Computed values

Calculations on Y2PdAuAl4 in Amm2 with MS-PBEl yield an electronic density of states near the Fermi level (within about 0.4 eV) of 0.283 states/eV per atom. With DFT-PBEsol, we obtain for Hf₃VIr₁₂ in #123 an electronic density of states near the Fermi level (within about 0.4 eV) of 0.640 states/eV per atom.